Within r2SCAN+rVV10, the cubic Nb(100)/orthorhombic AlGaN₂(010) [wurtzite (10-10)] interface (remark: this method failed a lab check: work of separation) is found to have a work of separation of 3.05 J/m².

the trigonal Sb₂Te(0001)/cubic BN(110) interface was studied in r2SCAN+rVV10 (remark: this method failed a lab check: work of separation), where its work of separation equals 0.29 J/m².

Within r2SCAN+rVV10, the cubic K₂SiF₆(111)/cubic Rb₂Se(111) interface is found to have a work of separation of 0.49 J/m², a shortest distance across of 2.92 Å and an interface dipole of -0.13 eV.

Within r2SCAN+rVV10, R3m MoS2(0001) on Fm-3m CeO2(111) is found to have a work of separation of 0.36 J/m², a shortest distance across of 3.01 Å and an interface dipole of 0.04 eV.

Within r2SCAN+rVV10, the cubic YPt₂(100)/tetragonal BaWO₄(001) interface (remark: this method failed a lab check: work of separation) is found to have a work of separation of 1.40 J/m².

the tetragonal Sn(100)/hexagonal MoC(101̄0) interface was studied in r2SCAN+rVV10, where its work of separation equals 2.06 J/m², its shortest distance across equals 2.23 Å and its contact potential equals -1.27 eV.

Within r2SCAN+rVV10, the cubic Co₂FeAl(110)/monoclinic Bi₂In₄S₉(001) interface (remark: this method failed a lab check: work of separation) is found to have a work of separation of 2.05 J/m².

Within r2SCAN+rVV10, P4/mmm FePt(100) on I4/mcm W2B(101) is found to have a work of separation of 5.74 J/m², a shortest distance across of 2.14 Å and a contact potential of 0.29 eV.

Within r2SCAN+rVV10, Sb(0001) on NbN(001) (rock salt structure) is found to have a work of separation of 0.92 J/m², a work of adhesion (at most twice the metal's surface energy) of 0.60 J/m², a contact angle of 0 degrees and a spacing of 2.74 Å.

Within r2SCAN+rVV10, the cubic BAs(110)/trigonal ZrSe₂(0001) interface is found to have a work of separation of 0.29 J/m², a shortest distance across of 3.50 Å and an interface dipole of -0.16 eV.

Within r2SCAN+rVV10, the In(101)/Si-ended La₂SiO₅(010) interface (remark: this method failed a lab check: a work of adhesion's change between two substrates) is found to have a work of separation of 0.50 J/m², a work of adhesion (at most twice the metal's surface energy) of 0.50 J/m² and a contact angle of 91 degrees.

Within r2SCAN+rVV10, the Co(0001)/Si₂N₂O(110) interface (remark: this method failed its lab check) is found to have a work of separation of 2.05 J/m², a work of adhesion (at most twice the metal's surface energy) of 2.05 J/m² and a contact angle of 101 degrees.